Simulation summary

* amorphous Ca50Si50 oxide: r2SCAN+rVV10 (remark: a learned potential made the glass) density ρ 2.817 g/cm^3, Young's modulus 72.1 GPa, mean cationic coordination number ⟨CN⟩ 5.06, bond length averaged over all bonds 2.085 Å, ΔE_form -3.22 eV/atom
* Si₀.₉₁Al₀.₀₉O₁.₉₅₅ glass: r2SCAN with HSE06's shift (remark: a learned potential made the glass) computed Tauc gap energy ET 7.50 eV, optical constant n at 633 nm 1.478
* amorphous In80Ga11Al9 oxide: r2SCAN+rVV10 (remark: a learned potential made the glass) density ρ 6.388 g/cm^3, Young's modulus 111 GPa, mean cationic coordination number ⟨CN⟩ 5.37, bond length averaged over all bonds 2.103 Å, ΔE_form -1.93 eV/atom
* Ta₀.₆₆Ge₀.₁₇Ti₀.₁₇O₂.₃₃ glass: r2SCAN with HSE06's shift (remark: a learned potential made the glass) computed Tauc gap energy ET 4.55 eV, optical constant n at 633 nm 2.071
* Hf₀.₅₁Al₀.₃₈Zr₀.₁₁O₁.₈₁ glass: DFT-r2SCAN (remark: a learned potential made the glass) zero-frequency dielectric constant 15.6
* ZrScOxNy glass (Zr:Sc = 84:16, O:N = 53:47): DFT-r2SCAN (remark: a learned potential made the glass) zero-frequency dielectric constant 27.4
* HfLaZrOxNy glass (Hf:La:Zr = 44:30:26, O:N = 50:50): DFT-r2SCAN (remark: a learned potential made the glass) zero-frequency dielectric constant 26.3
* Ga₀.₁₆Ge₀.₄Te₀.₃₁S₀.₁₃ glass: r2SCAN with HSE06's shift (remark: a learned potential made the glass; this method failed a lab check: Tauc gap, between like materials) computed Tauc gap energy ET 0.571 eV
* S₀.₇₅As₀.₂₅ glass: r2SCAN with HSE06's shift (remark: a learned potential made the glass; this method failed a lab check: Tauc gap, between like materials) computed Tauc gap energy ET 2.22 eV
* amorphous Ge8S83Se9: DFT-r2SCAN (remark: a learned potential made the glass) zero-frequency dielectric constant 5.13
* amorphous B46Si28H20N6 at 1.614 g/cm³: DFT-r2SCAN (remark: a learned potential made the glass) zero-frequency dielectric constant 8.75
* Ge₀.₄₄As₀.₀₆Te₀.₅ glass: r2SCAN with HSE06's shift (remark: a learned potential made the glass; this method failed a lab check: Tauc gap, between like materials) computed Tauc gap energy ET 0.382 eV